Computed values

With r2SCAN, we obtain for CaCu5-type Co₅La (P6/mmm, #191) a mass density of 8.19 g/cm³, a formation energy with respect to competing phases of 71 meV per atom, a cohesive energy per atom of 4.53 eV per atom and a DOS at the Fermi level of 0.84 per eV per atom. As measured, it has a density of 8.05 g/cm³ (CaCu5 type).

With r2SCAN+U, we obtain for orthorhombic calcium nickel manganese oxide CaNiMn₂O₆ (Cmmm, #65) a volume of 10.2 A^3/atom.

With HSE06, we obtain for trigonal Cr₃TeI₇ (P3m1, #156) a calculated band gap of 1.32 eV.

Calculations on La2MoO6 (I-42m) with HSE06 yield a net magnetic moment μ of 0.00 Bohr magnetons per atom.

With r2SCAN+rVV10, we obtain for beta-mercury peroxide a mass density of 8.87 g/cm³, a formation energy with respect to competing phases of 300 meV per atom and a cohesive energy per atom of 2.17 eV per atom.

Calculations on tetragonal iron(II) aluminate (FeAl₂O₄) (I4₁/amd, #141) (element: Fe) with r2SCAN+U+V yield a mean Hubbard parameter U from r2SCAN linear-response calculations of 6.67 eV and a r2SCAN linear-response inter-site V averaged over the ligands of 1.15 eV.

Calculations on orthorhombic lutetium nickel oxide Lu₃NiO₆ (Cmc2₁, #36) with r2SCAN+U yield a ΔHf of -3.14 eV per atom.

Calculations on orthorhombic potassium gold antimonide K₂AuSb (Cmcm, #63) with HSE06 yield a calculated direct band gap of 1.59 eV.

Calculations on hexagonal chromium ruthenium chloride CrRuCl₆ (P6̄2m, #189) with r2SCAN+U (remark: the magnetic order is undecided) yield a net magnetic moment μ of 0.00 Bohr magnetons per atom.

With r2SCAN, we obtain for KTa(BO3)2 (R-3c) a net magnetic moment μ of 0.00 Bohr magnetons per atom.

Calculations on monoclinic praseodymium nickel zirconium oxide Pr₂NiZrO₆ (P2₁/c, #14) with r2SCAN+U (remark: 4f moments left out) yield a largest atomic magnetic moment of 1.71 Bohr magnetons, a volume magnetization μ0M of 0.00 T and an E(lowest non-FM order) − E(FM) of -4 meV per magnetic atom.

With r2SCAN+U, we obtain for hexagonal radium iron ruthenium oxide Ra₂FeRuO₆ (P6₃mc, #186) a largest atomic magnetic moment of 3.87 Bohr magnetons, a volume magnetization μ0M of 0.16 T and an E(lowest non-FM order) − E(FM) of -87 meV per magnetic atom.

Calculations on rhombohedral Tl₃SbS₃ (R3m, #160) with DD-r2SCANH with spin-orbit coupling yield a calculated band gap of 2.09 eV. In the lab, it shows a band gap of 1.8 eV.

Calculations on HfNBr (Pmmn) with r2SCAN+D4 yield a ΔHf of -1.94 eV per atom.

Calculations on orthorhombic potassium tantalum sulfide KTaS₃ (Cmcm, #63) with r2SCAN+rVV10 yield a mass density of 4.00 g/cm³ and a cohesive energy per atom of 4.99 eV per atom.

Calculations on orthorhombic chromium iron boride CrFeB₃ (Cmcm, #63) with r2SCAN yield a ΔHf of -0.31 eV per atom.

Calculations on triclinic barium iron oxide Ba₃Fe₂O₆ (P1̄, #2) with r2SCAN+U yield a largest atomic magnetic moment of 3.60 Bohr magnetons, a volume magnetization μ0M of 0.00 T and an E(lowest non-FM order) − E(FM) of -188 meV per magnetic atom.

With r2SCAN+U, we obtain for triclinic MoMnO₃F₃ (P1, #1) a volume of 12.9 A^3/atom.

With HSE06, we obtain for trigonal potassium aluminum molybdate (KAlMo₂O₈) (P3̄m1, #164) a calculated direct band gap of 5.60 eV, a mass density of 3.31 g/cm³ and a formation energy with respect to competing phases of -22 meV per atom. In the lab, KAlMo2O8 (P-3m1) shows a density of 3.42 g/cm³ (directly measured density).

Calculations on monoclinic sodium nickel oxide NaNi₂O₄ (C2/m, #12) (double counting: following, kelvin: 600) with PBEsol+DMFT at 600 K, paramagnetic yield a band gap of the paramagnetic state from DMFT of 0.0 eV, a DFT+DMFT mass enhancement factor of 1.9, a linear specific-heat coefficient γ (DMFT, per f.u.) of 42.1 mJ/(mol K²), a largest dynamically screened local magnetic moment along a single axis in the paramagnetic phase (DMFT) of 0.5 Bohr magnetons and a largest instantaneous local magnetic moment along one axis from DMFT of 1.27 Bohr magnetons.

Calculations on rhombohedral Tl₄Te₃S₈ (R32, #155) with PBE yield a ΔHf of -0.11 eV per atom.

With r2SCAN, we obtain for orthorhombic lead hafnate (PbHfO₃) (Pnma, #62) a mass density of 9.61 g/cm³, a formation energy with respect to competing phases of 112 meV per atom and a cohesive energy per atom of 6.21 eV per atom.

With optB86b-vdW, we obtain for Si4HBr (P2/m) (species: H2O O2) a −ΔE_rxn for H₂O uptake of 1.93 eV per molecule, a H₂O mass uptake (step 1) of 69.9 %, a −ΔE_rxn for O₂ uptake of 8.65 eV per molecule and an O₂ mass uptake (step 1) of 62.1 %.

Calculations on rhombohedral tungsten beryllium carbide W₂Be₁₀C₇ (R3m, #160) with r2SCAN yield a ΔHf of -0.22 eV per atom.